Formula	System	Theory	Remark	Result
reaction Ir(CH2CHCHCH2)(Cp)* + O* → Ir(CH2CHCHCH)(Cp)* + OH* on Ir(100)	-	r²SCAN+rVV10//rev-vdW-DF2	this method puts whole depositions too far uphill	energy of reaction with all species adsorbed separately -4.12 eV
PH2* dissociation to PH* + H* at the (111) surface of copper	-	optB88-vdW//rev-vdW-DF2	not checked against measurements	energy of reaction with all species adsorbed separately -0.01 eV
Si(100)-(2×1), with one H on each dimer atom	etch step F(g) → F (on its neighbour Si), with the surface's Si-Si parted (the first reaction of F• near the Si-Si back bond of (*Si)2(*SiH)SiF), 1.18 nm² cell	HSE06-D3(BJ)//r²SCAN+rVV10 with a CCSD(T) cluster correction	not checked against measurements; its electronic state is in doubt	E(product) − E(separated reactants) -3.12 eV
CH3C(CH)(CH3)NH2* dissociation to CH3C(C)(CH3)NH2* + H* at the (110) surface of tungsten	-	rev-vdW-DF2	not checked against measurements	energy of reaction with all species adsorbed separately -0.72 eV
the reaction HfCp2Cl2* → HfCpCl2* + (Cp)* on Si-terminated HfSi(210) (axes b < c < a)	-	r²SCAN+rVV10//rev-vdW-DF2	this method puts whole depositions too far uphill	energy of reaction with all species adsorbed separately -0.79 eV
H2(ads) → 2 H(ads) on Al-terminated RuAl(100), I precoverage 5.6 nm⁻²	lateral cell area: 1.07 nm²	RPBE//rev-vdW-DF2	not checked against measurements; a stray imaginary mode, so a lower structure may lie near	energy of reaction with all species adsorbed separately -0.12 eV
reaction CCHCHCHC* → CHCHC* + CHC* on Al-terminated D0₂₃-ZrAl3(110)	-	rev-vdW-DF2	not checked against measurements	energy of reaction with all species adsorbed separately 0.30 eV
HCOOH* → COOH* + H* over Mo(110) carrying 1.1 PhMe/nm²	lateral cell area: 1.75 nm²	RPBE//rev-vdW-DF2	not checked against measurements	energy of reaction with all species adsorbed separately -0.53 eV
dissociation step *Rh(CH2CHCH2)(CO) → *Rh(CO) + *CH2CHCH2 on the (100) facet of Rh	-	r²SCAN+rVV10//rev-vdW-DF2	this method puts whole depositions too far uphill	energy of reaction with all species adsorbed separately -0.01 eV
the reaction N2H4* → NH2NH* + H* on Ru(0001) precovered with 5.9 Cl per nm²	1.02 nm² cell	RPBE//rev-vdW-DF2	not checked against measurements	energy of reaction with all species adsorbed separately 0.14 eV
reaction Cu(acac)2* → Cu(CH3C(O)CHC(CH2)O)(acac)* + H* on Al/Cu-terminated η2-CuAl(001) (axes b < c < a)	acac: acetylacetonate	RPBE//rev-vdW-DF2	this method puts whole depositions too far uphill	energy of reaction with all species adsorbed separately -0.37 eV
H loss from adsorbed AlH(CH3)2 to give Al(CH3)2* and H* on the Al/Rh termination of RhAl(110) after preadsorption of 5.9 Cl atoms nm⁻²	lateral cell area: 1.01 nm²	RPBE//rev-vdW-DF2	this method puts whole depositions too far uphill; a bond is so stretched that an adsorbate may be little more than its pieces; the layer rearranges into a higher form than its reference, and a lower one may exist; it may split as it lands	energy of reaction with all species adsorbed separately -0.12 eV
α-AlF3(01-12) with one added AlF3 unit	ligand transfer F* + TiCl4 → Cl* + TiFCl3, which hands Cl to the added Al atom (originally bonded to 5 F; already with 2 Cl in place of as many F), 1.92 nm² cell	RPBE//r²SCAN+rVV10	not checked against measurements; other bonds change too; the product has a lower form	E_rxn, isolated reactants to isolated products 0.60 eV; E_des of the gaseous product 0.45 eV
H/Ge(001)-(2×1)	reaction GeH3SiH3(g) + H* → GeH3* + SiH4(g) (exchange with a surface group; the two bonds swap partners) at a surface Sn atom next to Ge, lateral cell area of 2.56 nm²	HSE06-D3(BJ)//r²SCAN+rVV10	not checked against measurements; the path's product lies well above the lowest	energy of reaction between isolated reactants and isolated products 0.55 eV; E_rxn with the gaseous product still adsorbed, relative to the separated reactants 0.33 eV; product desorption energy 0.22 eV
step in which adsorbed AlI2 and adsorbed NiCl2 react to give adsorbed AlClI2 and adsorbed NiCl on Al-terminated NiAl(100)	-	optB88-vdW//rev-vdW-DF2	this method puts whole depositions too far uphill; an adsorbate has partly split	energy of reaction with all species adsorbed separately -0.06 eV
hydroxyl-covered α-Al2O3(0001) surface bearing 15.3 bridging OH groups nm⁻²	reaction O-H* + (O)2Al(OiPr)* → (O)3Al* + iPrOH (later ligand exchange; following O-H* + AlMe2(OiPr) → O-AlMe(OiPr)* + CH4 and then O-H* + O-AlMe(OiPr)* → (O)2Al(OiPr)* + CH4; the grafted Al is bonded to two O and one OH of the surface), lateral cell area of 1.37 nm²	r²SCAN+rVV10	not checked against measurements	net reaction energy to the desorbed, separated products 1.90 eV; E_rxn, adsorbed final state, no desorption 0.41 eV; product desorption energy 1.50 eV